WC gives a (001)-oriented surface of monoclinic MgY2F8 (C2/m) (8.6 Å thick film) (remark: doubtful: it includes the strain energy of another functional's geometry) a specific surface energy of 0.66 J m-2. DFT (r2SCAN) predicts that a (100)-oriented surface of tetragonal Ag2In2Sn (P4/mbm) (12.3 Å thick film) (remark: doubtful: it includes the strain energy of another functional's geometry) has a specific surface energy of 0.39 J m-2. hybrid DFT (HSE06) predicts that a (010)-oriented surface of monoclinic Ni3AgSn3 (Cm) (4.1 Å thick film) (remark: doubtful: it includes the strain energy of another functional's geometry) has a specific surface energy of 1.05 J m-2. hybrid DFT (HSE06) gives a (100)-oriented surface of tetragonal Pt4Ni3Sn (I4/mmm) (9.7 Å thick film) (remark: doubtful: it includes the strain energy of another functional's geometry) a specific surface energy of 1.57 J m-2. DFT (r2SCAN) predicts that the (100) surface of Rh3Al (I4/mmm) (5.7 Å film) has a specific surface energy of 2.44 J m-2. r2SCAN+rVV10 gives a (100)-oriented surface of tetragonal K2LiScCl6 (I4/m) (10.3 Å thick film) a specific surface energy of 0.41 J m-2. DFT (r2SCAN) predicts that a (001)-oriented surface of orthorhombic Mg6Ga5Al (Immm) (12.8 Å thick film) has a specific surface energy of 0.71 J m-2. r2SCAN+rVV10 gives a (110)-oriented surface of tetragonal Sc2NiGa (P4/mmm) (9.1 Å thick film) a specific surface energy of 1.58 J m-2. HSE12 gives the (001) surface of Ba5Bi2O2 (C2/m) (15.5 Å film) (remark: doubtful: it includes the strain energy of another functional's geometry) a specific surface energy of 0.42 J m-2. PET-OMAD-S (machine-learned potential) predicts that a (11-20)-oriented surface of hexagonal BaCuSi (P-6m2) (8.2 Å thick film) has a specific surface energy of 0.77 J m-2. r2SCAN+D3(BJ)-ATM gives a (11-20)-oriented surface of hexagonal Hf4C2SbAs (P-6m2) (5.1 Å thick film) (remark: doubtful: it includes the strain energy of another functional's geometry) a specific surface energy of 2.23 J m-2. DFT (PBEsol) predicts that a (010)-oriented surface of monoclinic Sr2Ag2ZrS5 (C2/m) (3.9 Å thick film) has a specific surface energy of 0.47 J m-2. DFT (r2SCAN) predicts that a (010)-oriented surface of orthorhombic Ti2AgAl3 (Cmmm) (12.4 Å thick film) has a specific surface energy of 1.98 J m-2. DFT (PBEsol) predicts that a (100)-oriented surface of monoclinic PdAuSn6Sb2 (C2) (5.8 Å thick film) (remark: doubtful: the cells may differ in a second way, such as a distortion that only some of them made, so their differences needn't come from the stated change) has a specific surface energy of 0.42 J m-2. HISS gives a (010)-oriented surface of monoclinic InGaAlP3 (Cc) (11.9 Å thick film) (remark: doubtful: it includes the strain energy of another functional's geometry) a specific surface energy of 0.95 J m-2. PBEsol+SOC gives the (11-20) surface of UPt (R-3m) (8.5 Å film) (remark: doubtful) a specific surface energy of 1.86 J m-2. DFT-LDA predicts that the (11-20) surface of BaCaAs2 (P-6m2) (7.1 Å film) (remark: doubtful: it includes the strain energy of another functional's geometry) has a specific surface energy of 0.86 J m-2. hybrid DFT (HSE06) predicts that a (110)-oriented surface of tetragonal RhPdGa (I4mm) (12.3 Å thick film) (remark: doubtful: it includes the strain energy of another functional's geometry) has a specific surface energy of 1.55 J m-2. PET-OMat-S (machine-learned potential) predicts that a (101)-oriented surface of tetragonal Ti4CoBi2 (I4/mcm) (6.5 Å thick film) has a specific surface energy of 1.42 J m-2. PET-OMat-S (machine-learned potential) predicts that a (101)-oriented surface of tetragonal Ru2Co3Al5 (P4/mmm) (11.3 Å thick film) has a specific surface energy of 2.52 J m-2. WC predicts that a (11-20)-oriented surface of rhombohedral KRhSe2 (R3m) (7.7 Å thick film) (remark: doubtful: it includes the strain energy of another functional's geometry) has a specific surface energy of 0.75 J m-2. DFT (r2SCAN) gives a (001)-oriented surface of orthorhombic FeCo3Ge (Cmcm) (5.9 Å thick film) a specific surface energy of 2.02 J m-2. r2SCAN+D3(BJ) predicts that the (11-20) surface of MgCd4S3Se2 (R3m) (6.3 Å film) has a specific surface energy of 0.59 J m-2. hybrid DFT (HSE06) gives a (010)-oriented surface of monoclinic CoPdAu2Sn4 (C2/m) (6.2 Å thick film) (remark: doubtful: it includes the strain energy of another functional's geometry) a specific surface energy of 0.95 J m-2.